| formula | symmetry | theory | ΔH_f [eV/atom] |
|---|---|---|---|
| Ti3NSe | #63 | r²SCAN | -1.3 |
| Pd3Cu2Zn | P-3m1 | r²SCAN | -0.3 |
| Tl3La2HoS6 | #12 | r2SCAN+rVV10 | -1.7 |
| Zr5PdSb3 | #193 | r²SCAN | -0.8 |
| MgPdZn | #63 | r²SCAN | -0.5 |
| FeIr2Pd | #166 | r²SCAN | 0.0 |
| FrTl3Br4 | #65 | r2SCAN+rVV10 | -1.2 |
| ErFe4Ge2 | #136 | r²SCAN | -0.3 |
| Ba4La2Cu2O9 | #118 | r²SCAN | -2.6 |
| AuGeBi | #5 | r2SCAN+rVV10 | 0.1 |
| CrIr4 | #87 | r²SCAN | -0.1 |
| Ti6TaIr5 | #71 | r²SCAN | -0.8 |
| V5Ga | #65 | r²SCAN | -0.1 |
| monoclinic V6C5 | #12 | r²SCAN | -0.7 |
| TlBaClF4 | #12 | r²SCAN | -2.7 |
| RbAuZrS3 | #11 | r2SCAN+rVV10 | -1.3 |